When monoclinic Ni$_2$FeTe$_3$ (nickel iron telluride) (P2$_1$/m) is calculated with HSE06, the theoretical band-gap energy is 0.00 eV. When Ni4Cu2Zn3 (C2/m) is calculated with r²SCAN, the imaginary part of the interband dielectric function at 0.5 eV is 65, the imaginary part of the interband dielectric function at 0.75 eV is 39, the imaginary part of the interband dielectric function at 1 eV is 32, the imaginary part of the interband dielectric function at 1.25 eV is 24, the imaginary part of the interband dielectric function at 1.5 eV is 20 and the imaginary part of the interband dielectric function at 2 eV is 15. We ran r2SCAN+U on trigonal CaMgMnF$_6$ (calcium magnesium manganese fluoride) (P-31c) and found that its bulk modulus B is 83 GPa. We ran r2SCAN+rVV10 on orthorhombic Cs$_2$Bi$_2$ZnS$_5$ (cesium bismuth zinc sulfide) (Pnma) and found that its convex hull distance ΔE$_{hull}$ is 0.0 meV/atom, its cohesion energy is 3.33 eV/atom, its theoretical density is 5.14 g/cm3 and its ΔH$_f$ (incl. SOC) is -0.887 eV/atom. When tetragonal intermetallic Pd$_{14}$PtZn (P4/mmm) is calculated with r²SCAN, the ρλ product along the least favorable axis is 9.68 ×10⁻¹⁶ Ω m² and the current spin polarization is 0.0 %. When Sr2Pt3CuGa4 (P-4m2) is calculated with r²SCAN, the C$_{abs}$/V of a small sphere in water (400–700 nm) is 27 μm²/μm³ and the C$_{abs}$/V of a small sphere in water (700–1350 nm) is 4.7 μm²/μm³. We ran r²SCAN on CsYP4O12 (P21/c) and found that its m$_e$* at 4° from c is 0.56 m₀, its effective mass of electrons along the crystallographic b axis is 0.58 m₀ and its m$_e$* at 4° from the (100) plane normal is 0.59 m₀. When monoclinic titania (C2/m) is calculated with r²SCAN, the ΔE$_f$ is -3.28 eV/atom. Measurements on TiO2 (rutile, P42/mnm) find a formation enthalpy of -944 kJ/mol (298 K).